DFT results

compound, symmetry, system, theory, result
K3CeP2S8, P21/c, -, r²SCAN, largest atomic spin magnetic moment 0.983 Bohr magnetons
Tl4MnSnF12 (thallium manganese tin fluoride), "R-3m, no. 166", external pressure of 8 GPa, PBEsol, largest atomic spin magnetic moment 2.609 Bohr magnetons
H4MnSb3NS6, "R3, no. 146", -, HSE06, largest atomic spin magnetic moment 4.575 Bohr magnetons
FeCo2PtN (iron cobalt platinum nitride), "P4/mmm, no. 123", (001) in-plane biaxial strain of +2%, HSE12, largest atomic spin magnetic moment 3.385 Bohr magnetons
Ca2AlCrF10, P-1, at 6 GPa, PBEsol, largest atomic spin magnetic moment 2.692 Bohr magnetons
Tl14Mn2O9 (thallium manganese oxide), "P3, no. 143", -, PBE+U, largest atomic spin magnetic moment 4.510 Bohr magnetons
MnTiF6 (manganese titanium fluoride), "R-3, no. 148", -, PBEsol+SOC, largest atomic spin magnetic moment 4.502 Bohr magnetons; maximum magnitude of the site-projected orbital moment 0.001 Bohr magnetons
CrMn2I6 (chromium manganese iodide), "C2/m, no. 12", (001) in-plane biaxial strain of +1%, BEEF-vdW, largest atomic spin magnetic moment 4.425 Bohr magnetons; elastic strain energy 1.045 meV/atom; ⟨σ∥⟩ (tension positive) 0.476 GPa